DFT results

According to PBEsol+DMFT, a Pb_Ag center in tetragonal SnMnAg2S4 (space group I-42m, no. 121) (1 of 8 replaced) has a largest lasting moment of a d shell in the paramagnet of 4.748 μB and a largest instantaneous moment of a d shell of 4.776 μB.